First-principles data

[PBEsol+D3(BJ)] AlGa2As3 in Imm2, No. 44, +0.8% uniaxial strain along [010]: calculated bandgap energy = 1.05 eV